{"compound": "Ba3Pb5S8", "space_group": "R3m, #160", "method": "r²SCAN+rVV10", "hole effective mass in the heaviest direction [m_0]": 0.28, "separation ΔE between the top valence band and the next lower band at the hole band edge [eV]": 1.28, "closest approach in energy of the next band to the lowest conduction band in the vicinity of the CBM [eV]": 0.13, "minimum VB1–VB2 splitting over states near the VBM [eV]": 1.01, "abs(E_c↑ − E_c↓) [eV]": 0.00, "energy separation between the VBM and the opposite-spin valence band edge [eV]": 0.00}
{"compound": "CaFeO2", "space_group": "P-4m2, #115", "method": "r²SCAN+rVV10", "m*_DOS,e [m_0]": 0.44, "minimum directional electron effective mass [m_0]": 0.16, "maximum directional electron effective mass [m_0]": 0.79, "energy separation to the next conduction band at the CBM [eV]": 0.93, "density of states effective mass of holes m_dh [m_0]": 10.43, "hole effective mass in the lightest direction [m_0]": 1.62}